Simulation summary

## Ge1 Hf2 O8 W1 [P2]
r2SCAN results
ΔHf: -2.80 eV/atom

## B2 In1 N3 [C2/m]
PET-OMAD-S (machine-learned potential) results
remark: doubtful: it includes the strain energy of another functional's geometry
ΔHf: -0.45 eV/atom

## ordered W0.75Mo0.25O3 [P4]
LDA results
remark: doubtful: it includes the strain energy of another functional's geometry
ΔHf: -2.46 eV/atom

## Ag1 Cl2 Cs1 [P-3m1]
PBE results
remark: doubtful: it includes the strain energy of another functional's geometry
ΔHf: -1.15 eV/atom

## ordered WSe1.5Te0.5 [P-3m1], P-3m1 order with 6% unlike pairs
PET-OMAD-S+D3(BJ) (machine-learned potential) results
ΔHf: -0.42 eV/atom

## Pb1 Si3 Sn4 [Pmm2]
LAK results
remark: doubtful: it includes the strain energy of another functional's geometry
ΔHf: 0.25 eV/atom

## Al2 In3 N1 Sb4 [R3m]
PBEsol results
ΔHf: 0.17 eV/atom

## alpha-MnTe
RPBE results
ΔHf: -0.24 eV/atom
experiment: formation enthalpy = -26.6 kcal/mol (298 K, calorimetry)